Simulation summary

Task: estimate the r2SCAN+rVV10, from the optical spectrum result for Br<sub>2</sub>Na in I4/mmm.
Answer: ω<sub>p</sub>,intra 4.68 eV

Task: estimate the r2SCAN+rVV10, from the optical spectrum result for AuNTi<sub>2</sub> in P6<sub>3</sub>/mmc.
Answer: ω<sub>p</sub>,intra 2.99 eV

Q: What does r2SCAN, from the optical spectrum give for Hg<sub>4</sub>Sr in Imma?
A: The ω<sub>p</sub>,intra is 5.02 eV.

Task: estimate the r2SCAN, from the optical spectrum result for S<sub>2</sub>SeZr<sub>2</sub> in C2/m.
Answer: ω<sub>p</sub>,intra 4.06 eV

Task: estimate the r2SCAN, from the optical spectrum result for AuCd<sub>5</sub>Li<sub>2</sub>Mg<sub>2</sub> in R-3m.
Answer: ω<sub>p</sub>,intra 7.11 eV

Q: What does r2SCAN, from the optical spectrum give for NbPbS<sub>2</sub> in P6<sub>3</sub>/mmc?
A: The ω<sub>p</sub>,intra is 4.47 eV.

Q: What does r2SCAN+rVV10, from the optical spectrum give for P<sub>2</sub>SrZr in R-3m?
A: The ω<sub>p</sub>,intra is 1.87 eV.

Q: What does r2SCAN, from the optical spectrum give for AlSnSr in P3m1?
A: The ω<sub>p</sub>,intra is 3.89 eV.

Task: estimate the r2SCAN, from the optical spectrum result for K2Au in Cmcm.
Answer: ω<sub>p</sub>,intra 2.08 eV

Q: What does r2SCAN, from the optical spectrum give for IrP<sub>2</sub>Pd<sub>6</sub>Pt<sub>9</sub> in C2/m?
A: The ω<sub>p</sub>,intra is 2.78 eV.

Task: estimate the r2SCAN, from the optical spectrum result for LuHfN2 in I41/amd.
Answer: ω<sub>p</sub>,intra 6.67 eV

Q: What does r2SCAN+rVV10, from the optical spectrum give for Se<sub>4</sub>Th<sub>2</sub>Y in C2/m?
A: The ω<sub>p</sub>,intra is 2.17 eV.

Task: estimate the r2SCAN, from the optical spectrum result for Fe<sub>3</sub>Sc<sub>2</sub>Si<sub>5</sub> in P4/mnc.
Answer: ω<sub>p</sub>,intra 1.55 eV

Task: estimate the r2SCAN+rVV10, from the optical spectrum result for C<sub>2</sub>Cl<sub>2</sub>Hf<sub>4</sub>In<sub>3</sub> in P-3m1 (wavelength: 633, thickness: 10).
Answer: ω<sub>p</sub>,intra 3.53 eV

Task: estimate the r2SCAN, from the optical spectrum result for S<sub>2</sub>TaTl in P-6m2.
Answer: ω<sub>p</sub>,intra 4.16 eV

Task: estimate the r2SCAN+rVV10, from the optical spectrum result for GaSiSr in P-6m2.
Answer: ω<sub>p</sub>,intra 4.14 eV

Q: What does r2SCAN+rVV10, from the optical spectrum give for Ba<sub>2</sub>Sb<sub>3</sub> in Immm?
A: The ω<sub>p</sub>,intra is 3.80 eV.

Task: estimate the r2SCAN, from the optical spectrum result for B<sub>4</sub>NbSc in P6/mmm.
Answer: ω<sub>p</sub>,intra 4.40 eV

Task: estimate the r2SCAN, from the optical spectrum result for Li<sub>2</sub>PdSi in F-43m.
Answer: ω<sub>p</sub>,intra 7.63 eV

Q: What does r2SCAN, from the optical spectrum give for TaVP in Pnma?
A: The ω<sub>p</sub>,intra is 4.35 eV.

Q: What does r2SCAN+rVV10, from the optical spectrum give for Pb<sub>2</sub>Pd<sub>3</sub>Te<sub>2</sub> in Pmmn?
A: The ω<sub>p</sub>,intra is 3.13 eV.

Q: What does PBEsol, from the optical spectrum give for KNb<sub>2</sub>O<sub>5</sub> in I-4m2 (wavelength: 633, thickness: 10)?
A: The ω<sub>p</sub>,intra is 3.13 eV.

Task: estimate the PBE, from the optical spectrum result for NiRhSc<sub>2</sub> in Fm-3m (wavelength: 800, thickness: 10).
Answer: ω<sub>p</sub>,intra 5.58 eV

Q: What does r2SCAN+rVV10, from the optical spectrum give for KMo<sub>3</sub>Te<sub>3</sub> in P6<sub>3</sub>/m (wavelength: 633, thickness: 10)?
A: The ω<sub>p</sub>,intra is 1.57 eV.